Calculated properties

- near-interface O vacancy complexed with 2 H atoms at Si4O5N2/Si(001), 0.6 Å deep in a-Si4O5N2, measured from interface 1: r2SCAN (remark: one site in one model; one charge is only metastable; the same calculation in HSE06 missed its lab check) (+2/+1) charge transition level above the Si VBM -0.56 eV, (+2/0) charge transition level above the Si VBM -1.41 eV, (+1/0) charge transition level above the Si VBM -2.25 eV
- O vacancy near the interface of a Hf0.5Zr0.5O2 and SiO2 bilayer on Si(001), Hf0.5Zr0.5O2 outermost, interface 4 between the lower (001) face of Si and amorphous SiO2, 2.6 Å into the SiO2, 2 Si nearest neighbours: TASK (remark: one site in one model; a metastable level in HSE06; includes a wider rearrangement of the stack; not converged with the cell's size; the same calculation in HSE06 missed its lab check) (+2/+1) charge transition level above the Si VBM 0.68 eV
- N on Si's site with added H near the interface of nitrided SiO2 on Si(001), at a depth of 2.6 Å in the Si from interface 1: r2SCAN (remark: one site in one model; the passivant doesn't stay bonded at the defect; includes a wider rearrangement of the stack; the same calculation in HSE06 missed its lab check) (+1/0) charge transition level above the Si VBM 0.22 eV, (0/-1) charge transition level above the Si VBM 0.66 eV
- an N vacancy with added H near the interface of Si3N4 on Si(001), 0.3 Å into the amorphous Si3N4 from interface 1: r2SCAN (remark: one site in one model; a metastable level in HSE06; the passivant doesn't stay bonded at the defect; the defect moves or rebonds away from this site; includes a wider rearrangement of the stack; the same calculation in HSE06 missed its lab check) (+2/+1) charge transition level above the Si VBM 0.66 eV
- Si vacancy defect near the (001) Si/Si2N2O interface, 0.9 Å on the Si side of interface 1, site with 2 N and 2 Si bonded neighbours: r2SCAN (remark: one site in one model; a nearby site is lower; a lower state of another sort isn't counted; includes a wider rearrangement of the stack; the carrier is trapped on other atoms nearby; its rebonding leaves an atom further out short of a bond; the same calculation in HSE06 missed its lab check) (+1/0) charge transition level above the Si VBM 0.19 eV, (0/-1) charge transition level above the Si VBM 0.67 eV
- interstitial H near the Al2O3/Si(001) interface, 0.0 Å into the amorphous Al2O3 from interface 2, the lower (001) face of Si against Al2O3, bonded to 1 Si at charge +1, bonded to 1 Si at charge -1: r2SCAN (remark: one site in one model; one charge is only metastable; the same calculation in HSE06 missed its lab check) (+1/-1) charge transition level above the Si VBM -0.02 eV
- near-interface O vacancy with incorporated S in the HfO2/Si(001) stack, 0.3 Å into amorphous HfO2 from interface 1, the upper Si(001) face against HfO2: TASK (remark: one site in one model; a metastable level in HSE06; includes a wider rearrangement of the stack; the same calculation in HSE06 missed its lab check) (+2/+1) charge transition level above the Si VBM 0.93 eV
- interstitial B near the interface of HfO2/SiO2 on Si(001) (model 2), 0.0 Å into the amorphous SiO2 from interface 3, the second interface of SiO2 with HfO2, bonded to 2 O at charge +3, bonded to 2 Hf + 1 O at charge -1: r2SCAN (remark: one site in one model; one charge is only metastable; includes a wider rearrangement of the stack; the defect moves or rebonds away from this site; not converged with the cell's size; its depth differs with its charge; the same calculation in HSE06 missed its lab check) (+3/+1) charge transition level above the Si VBM -1.03 eV, (+2/+1) charge transition level above the Si VBM -1.82 eV, (+1/0) charge transition level above the Si VBM 2.89 eV
- an O vacancy near the interface of ZrO2/SiO2 on Si(001), 0.4 Å into the amorphous SiO2 from interface 3, the second interface of SiO2 with ZrO2, at a site bonded to 1 Si + 2 Zr: HSE06 (remark: one site in one model; one charge is only metastable; not converged with the cell's size; this method missed its lab check) (+1/0) charge transition level above the Si VBM -0.95 eV, trap level depth Ec − Et for the +1/0 transition, relative to Ec of silicon 2.08 eV, +1/0 CTL referenced to the VBM of amorphous ZrO2 2.35 eV, conduction band minimum of amorphous ZrO2 minus the (+1/0) charge transition level 2.72 eV, +1/0 CTL referenced to the VBM of amorphous SiO2 2.89 eV, conduction band minimum of amorphous SiO2 minus the (+1/0) charge transition level 4.58 eV